A Cl atom (bonded to 3 Cu of the surface) of reacted POCl3 (split into Cl2OP (on Cu) and Cl (on Cu)) on bare (111)-oriented copper surface (adsorption density 1.14 nm⁻²) was studied in PBEsol ΔSCF on r²SCAN+rVV10 geometries (remark: its lab check passed, but had no case like this; other products may be lower), where its core-level Cl 2p3/2 binding energy (from the Fermi level, calibrated to one measured line) equals 198.38 eV.
Within PBEsol + Boltzmann transport, MoPt [Pmma] (remark: the same calculation in r2SCAN missed its lab check) is found to have a phonon-limited resistivity at 673 K (along a) of 39.1 μΩ cm, a phonon-limited resistivity at 673 K (along b) of 34.6 μΩ cm, a phonon-limited resistivity at 673 K (along c) of 72.0 μΩ cm and a phonon-limited resistivity at 673 K (averaged over directions) of 43.9 μΩ cm.
Within r²SCAN-D4//ωB97X-D3(BJ), the gas-phase oxidative addition Ru(chd)(CO)2 + H2O → RuH(chd)(OH)(CO)2 (chd: 1,3-cyclohexadiene) (remark: the same calculation in ωB97M-V missed its lab check on activation energies; part of the path wasn't followed, so the barrier may be higher) is found to have an activation enthalpy at 298 K (from separated reactants, singlet path) of 86.8 kJ/mol.
Within r2SCAN, Pt replacing Ge at a full screw dislocation in cubic Ge [Fd-3m] (Burgers vector 1/2⟨110⟩, line along ⟨110⟩, core structure: glide set, reconstructed with a double period, one defect per 16.1 Å of line) is found to have a distance from Pt to its nearest atom (in the bulk, charge 0) of 2.4 Å, a Löwdin charge of Pt (in the bulk, charge 0) of 0.40 e and a relaxation volume (in the bulk, charge 0) of -1.4 Å³.
Within transition-state theory on HSE06-D3(BJ)//r²SCAN+rVV10 with a ωB97M-V cluster correction, the reaction SiH2Cl2(g) → SiH2Cl* + Cl* (dissociative adsorption) at the two atoms of one dimer (bare Si and bare Si) on Si(001)-2×1 with H background coverage around the reaction site and one Ge surface atom at the nearest like site not bonded to that site (2.36 nm² simulation cell) (remark: r2SCAN+rVV10 missed its lab check on barriers) is found to have a log10 of the rate of crossing the barrier in s⁻¹ (from the gas at 1 Torr, per free site, 400 °C) of 3.8, a log10 of the rate of crossing the barrier in s⁻¹ (from the gas at 1 Torr, per free site, 600 °C) of 3.3, a log10 of the rate of crossing the barrier in s⁻¹ (from the gas at 1 Torr, per free site, 800 °C) of 3.0, a log10 of the rate of crossing the barrier in s⁻¹ (from the gas at 1 Torr, per free site, 1000 °C) of 2.8, a log10 of the rate constant of crossing the barrier in s⁻¹ (from the adsorbed state, 400 °C) of 11.2 and a log10 of the rate constant of crossing the barrier in s⁻¹ (from the adsorbed state, 600 °C) of 11.3.
Within r2SCAN, v_O-mediated N_O diffusion in hexagonal La2O3 (path: the lowest for long-range travel within one plane, charge -1) (remark: a rival form or path lies close; not checked against measurements) is found to have a migration volume (positive if pressure raises the barrier) of 3.8 Å³, a slope of the migration barrier with tensile biaxial strain in the (001) plane of 25 meV/%, a slope of the migration barrier with tensile strain under uniaxial stress along [100] (minimum over orientations) of -3 meV/% and a slope of the migration barrier with tensile strain under uniaxial stress along [100] (maximum over orientations) of 16 meV/%.
The reaction O-MoCl4* + AlHMe2 → O-MoHCl3* + AlMe2Cl (ligand swap with a co-reactant; following O-H* + MoCl5 → O-MoCl4* + HCl; the grafted Mo is bonded to one O of the surface) on α-cristobalite SiO2(101) with single silanols (one OH per surface Si) at 4.9 per nm² (1.63 nm² simulation cell) was studied in HSE06-D3(BJ)//r²SCAN+rVV10 with a ωB97M-V cluster correction (remark: not checked against measurements), where its adsorption energy before reaction (negative if bound) equals -1.79 eV, its reaction energy (from the separated reactants to the separated products) equals -1.04 eV, its reaction energy (from the separated reactants to the adsorbed products, before desorption) equals -2.18 eV and its desorption energy of the gaseous product equals 1.14 eV.
Within scalar-relativistic r²SCAN, an isolated neutral F–I atom pair (classical trajectories on the repulsive branch of the lowest potential curve found, F impinging on stationary I, laboratory impact energy) (remark: not checked against measurements) is found to have a nuclear stopping cross section (at 115 eV) of 84.4 eV Å², a nuclear stopping cross section (at 345 eV) of 157 eV Å², a nuclear stopping cross section (at 1150 eV) of 255 eV Å² and a nuclear stopping cross section (at 3449 eV) of 355 eV Å².
Within r²SCAN+rVV10, wurtzite Al0.75Sc0.25N with Si on 12.5% of the cation sites and compensating vacancies on 4.17% of the cation sites (stress-free, one quasi-random Al28Sc12Si6N48 cell, lowest unconstrained path found for polarization reversal in 48 formula units) is found to have a volume per cation site (at the transition state) of 22.39 Å³, a c/a ratio (at the transition state) of 1.533 and a calculated band gap (at the transition state) of 2.93 eV.
Within r²SCAN-D4//ωB97X-D3(BJ), the gas-phase dissociative ionization e⁻ + RuF2Cl → RuFCl + F⁺ + 2 e⁻ (remark: not checked against measurements) is found to have a thermochemical threshold energy at 0 K of 21.22 eV.
Within HSE06, interstitial O in a stack of amorphous SiO2 between Ru(0001) electrodes with 1.1 more O per nm² (5.8 Å from the electrode's outer plane at interface 1, in the amorphous SiO2, 10.5×10¹³ per cm²) (remark: one site in one model; includes a false magnetism of the electrode; far spins add noise; only one void was searched; not checked against measurements) is found to have a formation energy at the electrode's Fermi level (against O2 molecules) of 0.91 eV.
Within r2SCAN, O at the asymmetric 33.6° grain boundary (-2 -13 5)/(-3 -3 2) (Σ33) in bcc Mo (lowest-energy solute arrangement identified, 2.86 per nm²) (remark: not checked against measurements) is found to have a segregation energy from its most stable site in bulk Mo (negative if bound) (mean per solute atom) of -2.81 eV.
Within ωB97M-V//ωB97X-D3(BJ), gaseous IrI4 (name: iridium tetraiodide) (remark: spin-contaminated) is found to have a I 5p share of the orbital emptied by vertical ionization of 60 %, a Ir 5d share of the orbital emptied by vertical ionization of 38 % and a root-mean-square radius of the orbital emptied by vertical ionization of 2.4 Å.
an isolated pair of neutral He and Xe atoms (lowest electronic state found, relative to the separate atoms) was studied in scalar-relativistic Hartree-Fock (remark: the same calculation in r2SCAN missed its lab check on noble gases' repulsion below 80 eV), where its interaction energy (0.1 Å apart) equals 7223.2 eV, its interaction energy (0.125 Å apart) equals 5006.1 eV, its interaction energy (0.15 Å apart) equals 3672.1 eV, its interaction energy (0.2 Å apart) equals 2200.5 eV, its interaction energy (0.25 Å apart) equals 1416.3 eV and its interaction energy (0.3 Å apart) equals 949.6 eV.
Bis(2,4-dimethylpentadienyl)ruthenium adsorbed on a full inhibitor layer of acetylacetone (enol) (bound by Hacac → C5H7O2* + ½ H2; 2.5 per nm²), less one molecule per cell, on Ru (0001), bare (1.57 nm² periodic slab model) was studied in transition-state theory on rev-vdW-DF2//r²SCAN+rVV10 (remark: not checked against measurements; with estimated vibrations), where its Arrhenius activation energy of molecular desorption (250 °C) equals 0.78 eV, its log10 of the rate constant of molecular desorption in s⁻¹ (150 °C) equals 9.7, its log10 of the rate constant of molecular desorption in s⁻¹ (250 °C) equals 11.5 and its log10 of the rate constant of molecular desorption in s⁻¹ (350 °C) equals 12.6.
The reaction C5H7O2* + H2 → Hacac + H* at a full inhibitor layer of acetylacetone (enol) (bound by Hacac + OH* → C5H7O2* + H2O; 2.0 per nm²) on a-TiO2 slab with 4.1 surface OH per nm² (lateral cell area 1.46 nm², under 10 Pa of gas) was studied in transition-state theory on optB88-vdW//r²SCAN+rVV10 (remark: r2SCAN+rVV10 missed its lab check on layers' densities and losses; one patch of a glass that a learned potential made), where its Arrhenius activation energy of the reaction from the adsorbed state (250 °C) equals 1.62 eV, its log10 of the rate constant of the reaction from the adsorbed state in s⁻¹ (250 °C) equals -4.3, its Arrhenius activation energy of desorption of the gaseous product (250 °C) equals 0.81 eV, its log10 of the rate constant of desorption of the gaseous product in s⁻¹ (250 °C) equals 10.3 and its log10 of the reaction probability per collision (250 °C) equals -20.1.
Within ωB97M-V//ωB97X-D3(BJ), the gas-phase EI fragmentation pathway InF2I + e⁻ → InFI + F⁺ + 2e⁻ (remark: not checked against measurements) is found to have a thermochemical threshold energy at 0 K of 21.85 eV.
one nickel atom on an unsupported, defect-free monolayer of 1H-NbS2 was studied in RPBE on rev-vdW-DF2 geometries (remark: not checked against measurements), where its barrier to pass through the sheet from where it lands equals 2.41 eV.
Within r²SCAN-D4/SMD//B3LYP-D4 with 12 explicit outer waters, the aqueous-phase conversion of [Ru(H2O)6]³⁺ to [Ru(C2H6O2)(H2O)4]³⁺ by uptake of neutral C2H6O2 and loss of 2 H2O (ligand, in any protonation state: ethylene glycol) (remark: the same calculation in ωB97M-V/SMD missed its lab check; the method's mean absolute error on like measurements is 1.9 log units) is found to have a log10 of the binding constant at 25 °C of 1.5.
the reaction CH2CHCH* → CHCHCH* + H* on Al/Ni-terminated NiAl(110) was studied in optB88-vdW//rev-vdW-DF2 (remark: the same calculation in rev-vdW-DF2 missed its lab check), where its activation barrier from the adsorbed reactant equals 0.68 eV.
The reaction O-H* + Si(nPr)(OMe)3 → O-Si(nPr)(OMe)2* + MeOH (Si(nPr)(OMe)3 = trimethoxy(propyl)silane) on OH-covered Cu2O(100) (5.6 bridging OH per nm²), a model for native Cu oxide (1.43 nm² periodic slab model) was studied in HSE06-D3(BJ)//r²SCAN+rVV10 (remark: not checked against measurements), where its reaction energy (from the separated reactants to the adsorbed products) equals -1.47 eV, its reaction energy (from the separated reactants to the separated products) equals -0.94 eV and its desorption energy of the gaseous product equals 0.54 eV.
The etch step *WF2 + *F → WF3(g) (the W is an adatom, and takes F from the terrace) on W(110) with 0.9 F/nm² on the terrace (in-plane supercell area: 1.13 nm2) was studied in rev-vdW-DF2//r²SCAN+rVV10 (remark: not checked against measurements), where its reaction energy (to the adsorbed products, before desorption) equals 0.05 eV.
One Ar atom in hybrid organosilica glass (SiCOH) with CH2 substituted for one in four bridging oxygens (simulation cell Si32C16O48H32) (migration bottleneck in a single cell, within a ring of 8 Si, 2 C and 6 O, nearest atom of the unperturbed glass 1.72 Å from the center, Ar–H the shortest contact at 2.66 Å) was studied in r²SCAN+rVV10 (remark: the glass is a bond-switching model), where its length of the hop over the barrier equals 7.6 Å, its largest net move of an atom of the glass in the hop over the barrier equals 0.1 Å, its barrier of that single hop from its shallower side (at coarser settings) equals 0.74 eV and its barrier of that single hop from its deeper side (at coarser settings) equals 0.87 eV.
one added water molecule (whole or as two hydroxyls) in amorphous In-Ga oxide (In:Ga = 1:2) (at a site beside a void where it rests at charge 0 as two hydroxyls, with O bonded to Ga at 1.92 Å, Ga at 2.12 Å, In at 2.48 Å, and O bonded to Ga at 1.98 Å, Ga at 1.98 Å) was studied in DD-PBE0 (remark: a learned potential made the glass; not checked against measurements, and a related check on crystals missed; one site in one model), where its energy as two hydroxyls less that as the whole molecule equals -1.17 eV.
Within optB88-vdW//r²SCAN+rVV10, the reaction O-H* + Hf(MeCp)2Me(OMe) → O-Hf(MeCp)2(OMe)* + CH4 (Hf(MeCp)2Me(OMe) = methoxo(methyl)bis(methylcyclopentadienyl)hafnium) on amorphous Al2O3 with 7.2 OH per nm² (2.22 nm² cell) (remark: not checked against measurements; one patch of a glass that a learned potential made; the slab has a lower form) is found to have a reaction energy (from the separated reactants to the adsorbed products) of -2.89 eV, a reaction energy (from the separated reactants to the separated products) of -2.55 eV and a desorption energy of the gaseous product of 0.34 eV.
Within harmonic transition-state theory on rev-vdW-DF2, the reaction CH3CH2C* → CH3CHC* + H* on N-terminated ε-TaN(10-11) (remark: this method missed its lab check on barriers; the barrier may be too low, as DFT didn't follow the whole path) is found to have a log10 of the forward rate constant in s⁻¹ (200 °C) of 8.3, a log10 of the forward rate constant in s⁻¹ (300 °C) of 9.1, a log10 of the forward rate constant in s⁻¹ (400 °C) of 9.7 and a log10 of the backward rate constant in s⁻¹ (300 °C, per site at unit coverages) of 4.1.
Within HSE06 ΔSCF on r²SCAN geometries, O at an interstitial site next to O at an interstitial site in c-Si (charge 0, atom: O with 2 Si at 1.62 to 1.65 Å, part of the defect) (remark: such values missed their lab check; one k-point can split like atoms by about 0.3 eV) is found to have a core-level O 1s binding-energy shift (relative to interstitial O at charge 0) of 0.04 eV.
Within r²SCAN-D4//ωB97X-D3(BJ), Br⁻ production by DEA to gas-phase PO2Br with PO2 as the neutral fragment (remark: not checked against measurements) is found to have a thermochemical threshold energy at 0 K of -0.49 eV.
Within r²SCAN with HSE06 band edges, Ta on the Zr site in monoclinic HfZrO4 [P21] (atomically ordered alloy) (remark: spin-orbit coupling matters here, and is left out; less sure for a partly filled d or f shell; the host's gap may be too narrow; this method missed its lab check) is found to have a transition level above valence band (+1/0) of 4.62 eV, a transition level below conduction band (+1/0) of 1.09 eV, a transition level above valence band (0/-1) of 4.93 eV and a transition level below conduction band (0/-1) of 0.77 eV.
Within ωB97M-V/SMD//B3LYP-D4, the intermediate in the aqueous oxidation of the Ge-Si bond of GeH(GeH3)(SiH3)-SiH3 (a cluster model of SiGe) by H2O2 (3 further explicit waters, etchant at 1 mol/L, multistep oxidation; at this point: with the bond broken and nothing in its place) is found to have an intrinsic atomic orbital charge on the central Ge of -0.46 e and an intrinsic atomic orbital charge on the leaving Si of 1.02 e.
Within harmonic transition-state theory on rev-vdW-DF2, the reaction EtCpH* → (EtCp)* + H* on Si-terminated CoSi2(111) (EtCpH: 1-ethylcyclopentadiene) (remark: this method missed its lab check on barriers) is found to have a log10 of the forward rate constant in s⁻¹ (200 °C) of 7.6, a log10 of the forward rate constant in s⁻¹ (300 °C) of 8.9, a log10 of the forward rate constant in s⁻¹ (400 °C) of 9.8, a log10 of the backward rate constant in s⁻¹ (300 °C, per site at unit coverages) of 7.0 and a log10 of the reaction probability per collision from the gas (300 °C) of -0.7.
the reaction in water with HCl and Si(OH)3(OHf(OH)3) as reactants and Si(OH)4 and HfCl(OH)3 as products (purely implicit solvation in pure water, undissociated molecules at 1 M) was studied in ωB97M-V/C-PCM//B3LYP-D4 (remark: checked against only a few measurements), where its Gibbs energy of reaction at 25 °C equals -25.7 kJ/mol.